Computed values

Compound; Space group; System; Method; Remark; Surface energy [J/m²]
Te2Se; P21/c; (001) surface; r2SCAN; -; 0.07
NdBiBr; P4/nmm, #129; (101) surface plane; r²SCAN+rVV10; -; 0.44
ZnGa₂SnN₄; I4̄, #82; (110) surface plane; r2SCAN; may be polar; 1.98
Ni₅Be₄Si₂; P3̄m1, #164; (112̄0) surface plane, nonmagnetic calculation; r2SCAN; -; 2.10
KBiTe2; R-3m; (10-17) surface; r²SCAN+rVV10; -; 0.37
SiF₄; I4/mmm, #139; (001) surface plane; r²SCAN+rVV10; -; 0.16
TiMo2; P-3m1; (11-20) surface; r2SCAN; -; 2.63
Fe₈OsBe₆Si₉; Cmmm, #65; (010) surface plane, nonmagnetic calculation; r2SCAN; -; 2.01
ZnBe₂O₃; Cmc2₁, #36; (310) surface plane; r2SCAN; -; 1.37
Gd₂FeOsB₄; P2₁/m, #11; (101̄) surface plane; r2SCAN; -; 1.95
Sn₂Ge₂SeS₃; Pm, #6; (001) surface plane; r²SCAN+rVV10; -; 0.26
NbCuGa₂; P4/mmm, #123; (211) surface plane; r2SCAN; -; 1.77